Computed values

We ran PBEsol+DMFT on a neutral V vacancy in Nb4VN5 (P-6m2) (40-atom cell) and found that its largest screened d-shell local moment in the paramagnetic phase is 0.544 μ_B and its largest instantaneous d-electron local moment is 1.766 μ_B.